Computed values

Ag<sub>2</sub>VO<sub>4</sub> (Imma) by DFT-r2SCAN -> density 5.97 g cm⁻³, formation energy ΔE<sub>cp</sub> relative to the most competing phases 40 meV/atom, atomisation energy per atom 4.46 eV atom⁻¹